r2SCAN ΔSCF predicts that C substituting for O paired with the K interstitial in α-quartz SiO2 (P3_221) (charge -1, atom: C with 3 Si at 1.75 to 1.76 Å, part of the defect) (remark: such values missed their lab check) has a core-level C 1s binding-energy shift (relative to C on Si's site at charge 0) of -11.40 eV, an initial-state part of the C 1s shift (relative to C on Si's site at charge 0) of -10.27 eV and a final-state (screening) part of the C 1s shift (relative to C on Si's site at charge 0) of -1.13 eV.

PBEsol ΔSCF on r2SCAN+rVV10 geometries predicts that a C atom (in CH3AlCl; bonded to 3 H and Al) of the adsorbed product of the step AlMe2Cl → AlMeCl* + Me* on clean (100)-oriented TiN surface (coverage 0.86 × 10¹⁴ cm⁻²) (remark: not checked against measurements; the program warned about the relaxation's electronic state; the product may have lower forms) has a core-level C 1s binding-energy shift (relative to C bonded to 3 H and Al in gaseous AlMe2Cl, after adding the adsorbate-free surface's work function) of -2.87 eV.

HSE06 ΔSCF on r2SCAN+rVV10 geometries gives a C atom (in C5H7O2; bonded to H and 2 C) of reacted acetylacetone (enol) (split into C5H7O2 (on Ti) and H (on O)) on bare rutile TiO2(110) (coverage 0.87 per nm²) (remark: not checked against measurements; other products may be lower) a core-level C 1s binding-energy shift (relative to C bonded to H and 2 C in gaseous Hacac) of -0.05 eV.

HSE06 ΔSCF on r2SCAN+rVV10 geometries predicts that a C atom (bonded to 3 H and O) of intact adsorbed MeOH on hydroxylated monoclinic HfO2(001), with 7.6 bridging OH per nm² (coverage 0.95 per nm²) (remark: not checked against measurements) has a core-level C 1s binding-energy shift (relative to C bonded to 3 H and O in gaseous MeOH) of -0.30 eV.

RPBE ΔSCF on r2SCAN+rVV10 geometries predicts that a C atom (bonded to H, 2 C and Ru, and to Ru of the surface) of intact adsorbed RuCp2 on clean Ru(0001) surface (coverage 0.99 × 10¹⁴ cm⁻²) (remark: not checked against measurements; partly dissociated, with a bond stretched by over 18%) has a core-level C 1s binding-energy shift (relative to C bonded to H, 2 C and Ru in gaseous RuCp2, after adding the adsorbate-free surface's work function) of -0.84 eV.

HSE06 ΔSCF on r2SCAN+rVV10 geometries predicts that a C atom (bonded to H, N and C) of intact adsorbed pyrrole on hydroxylated monoclinic ZrO2(-111), with 4.5 bridging OH per nm² (coverage 0.75 per nm²) (remark: not checked against measurements) has a core-level C 1s binding-energy shift (relative to C bonded to H, N and C in gaseous pyrrole) of -0.74 eV.

PBEsol ΔSCF on r2SCAN geometries gives C substituting for Al paired with La substituting for Al in alpha-Al2O3 (charge -1, atom: C with 2 O at 1.36 to 1.38 Å and 1 La at 2.93 Å, part of the defect) (remark: such values missed their lab check; less sure, as charge may have moved towards the hole) a core-level C 1s binding-energy shift (relative to C on Al's site at charge +1) of -4.74 eV.

HSE06 ΔSCF on r2SCAN+rVV10 geometries gives a C atom (bonded to H and 2 C; one of 4 alike) of intact adsorbed benzotriazole on clean Ge(100)-p(2×2) with buckled dimers (coverage 0.78 × 10¹⁴ cm⁻²) (remark: not checked against measurements; less sure, as electrons probably drifted into a level that the hole pulls down) a core-level C 1s binding-energy shift (relative to C bonded to H and 2 C in gaseous benzotriazole, a mean over 4 such atoms) of -0.19 eV.